PBEsol+DMFT gives NbTi₂C₃ [P3̄m1] a maximum dynamically screened moment of a d shell in the paramagnetic state of 0.044 Bohr magnetons and a max. instantaneous d moment of 1.644 Bohr magnetons.

PBEsol+DMFT gives Ta₂MnRu₃ [P4/mmm] a maximum dynamically screened moment of a d shell in the paramagnetic state of 3.802 Bohr magnetons and a max. instantaneous d moment of 3.925 Bohr magnetons.

PBEsol+DMFT gives CoPdNi₅ [R3m] a maximum dynamically screened moment of a d shell in the paramagnetic state of 1.138 Bohr magnetons, a max. instantaneous d moment of 1.730 Bohr magnetons and a quasiparticle mass enhancement of 2.484.

PBEsol+DMFT predicts that CsCuF₃ [P4/mbm] has a maximum dynamically screened moment of a d shell in the paramagnetic state of 0.964 Bohr magnetons and a max. instantaneous d moment of 0.986 Bohr magnetons.

PBEsol+DMFT predicts that a Sb dopant on a Se site (Sb_Se) in W₃VS₇Se [P3m1] (substitution level 1/4) has a maximum dynamically screened moment of a d shell in the paramagnetic state of 0.507 Bohr magnetons and a max. instantaneous d moment of 1.834 Bohr magnetons.

PBEsol+DMFT gives TaRh₄Al₅ [P4/mmm] a maximum dynamically screened moment of a d shell in the paramagnetic state of 0.041 Bohr magnetons and a max. instantaneous d moment of 1.114 Bohr magnetons.

PBEsol+DMFT gives MnRh4AuGa2 [P4/mmm] a maximum dynamically screened moment of a d shell in the paramagnetic state of 3.362 Bohr magnetons and a max. instantaneous d moment of 3.581 Bohr magnetons.

PBEsol+DMFT predicts that TaW₂Co₁₂ [I4/m] has a maximum dynamically screened moment of a d shell in the paramagnetic state of 0.378 Bohr magnetons, a max. instantaneous d moment of 1.494 Bohr magnetons and a quasiparticle mass enhancement of 1.653.

PBEsol+DMFT predicts that a neutral Ir-on-Fe antisite (Ir_Fe) (site 2 of 3) in VFe₆Ir [P4/mmm] (supercell size: 32 atoms) has a maximum dynamically screened moment of a d shell in the paramagnetic state of 2.177 Bohr magnetons and a max. instantaneous d moment of 2.575 Bohr magnetons.

PBEsol+DMFT predicts that Al substituting for Mo in D019 MoCo3 [P63/mmc] (16.7% Al) has a maximum dynamically screened moment of a d shell in the paramagnetic state of 0.259 Bohr magnetons and a max. instantaneous d moment of 1.769 Bohr magnetons.

PBEsol+DMFT predicts that BaInVF₆ [P3m1] has a maximum dynamically screened moment of a d shell in the paramagnetic state of 1.963 Bohr magnetons and a max. instantaneous d moment of 2.082 Bohr magnetons.

PBEsol+DMFT gives a Pt dopant on a Fe site (PtFe) (site 1 of 4) in Fe₁₃Ge₃ [Pm3̄m] (substitution level 1/26) a maximum dynamically screened moment of a d shell in the paramagnetic state of 2.259 Bohr magnetons and a max. instantaneous d moment of 2.559 Bohr magnetons.

PBEsol+DMFT gives MgZrNi [P-62m] a maximum dynamically screened moment of a d shell in the paramagnetic state of 0.045 Bohr magnetons, a max. instantaneous d moment of 1.032 Bohr magnetons and a quasiparticle mass enhancement of 1.064.

PBEsol+DMFT gives MnCo [P3̄m1] a maximum dynamically screened moment of a d shell in the paramagnetic state of 0.434 Bohr magnetons, a max. instantaneous d moment of 2.072 Bohr magnetons and a quasiparticle mass enhancement of 1.571.

PBEsol+DMFT predicts that VFeCoGa [F4̄3m] has a maximum dynamically screened moment of a d shell in the paramagnetic state of 0.594 Bohr magnetons and a max. instantaneous d moment of 1.801 Bohr magnetons.

PBEsol+DMFT gives a Zr dopant on a Hf site (ZrHf) in Heusler HfCo₂Al (substitution level 1/8) a maximum dynamically screened moment of a d shell in the paramagnetic state of 0.364 Bohr magnetons and a max. instantaneous d moment of 1.416 Bohr magnetons.